Calculated properties

InGaSb₂ (indium gallium antimonide) (#156), neutral antisite In on the Ga sublattice (site 3 of 3), 36-atom supercell by DFT (LDA) → average outward movement of the atoms coordinating the defect site 0.129 Å, largest displacement of a host atom 0.153 Å
HfTi3N4 (R-3m), Sn substituting for Ti (site 2 of 2), 1 in 12 by PET-MAD-S 1.6 (machine-learned potential) → substitution energy 6.32 eV